Calculated properties

Formula, Space group, Case, Functional, Remark, Surface energy [J/m2]
(100) Al5InAs6 surface, C2, 12.2-Å-thick slab, HSE06 hybrid DFT, doubtful: it includes the strain energy of another functional's geometry, 0.80
(010) Pd2Sr3As3 surface, Cmcm, 11.2-Å-thick slab, MS1, doubtful: it includes the strain energy of another functional's geometry, 0.57
(001) SnPd8Pt2 surface, C2/m, 17.8-Å-thick slab, r2SCAN-L, doubtful: it includes the strain energy of another functional's geometry, 1.82
(101) NiTa4P surface, P4/mcc, 7.6-Å-thick slab, MACE-MPA-0 (machine-learned potential), -, 2.31
(010) Au2RbAsS4 surface, I222, 11.8-Å-thick slab, vdW-DF-C09, doubtful: it includes the strain energy of another functional's geometry, 0.25
(100) NiPt4Co3 surface, I4/mmm, 5.7-Å-thick slab, r2SCAN meta-GGA, -, 2.19
BiSO3F, P21/m, "(010) surface, 3.5 Å film", HSE06 hybrid DFT, doubtful: it includes the strain energy of another functional's geometry, 0.31
(11-20) Cu7Pd2 surface, P-31m, 9.0-Å-thick slab, MEAM (force field), -, 1.41
(110) SnPd5 surface, Cmme, 9.1-Å-thick slab, BEEF-vdW, doubtful: it includes the strain energy of another functional's geometry, 1.16
(001) BaTeS3 surface, Pnma, 11.0-Å-thick slab, HISS, doubtful: it includes the strain energy of another functional's geometry, 0.26
(110) Cr4Mo3 surface, I4/mmm, 8.4-Å-thick slab, HSE06 hybrid DFT, doubtful: it includes the strain energy of another functional's geometry, 3.32
(010) AlGa2NAs2 surface, Cm, 3.7-Å-thick slab, MACE-MPA-0 (machine-learned potential), -, 0.41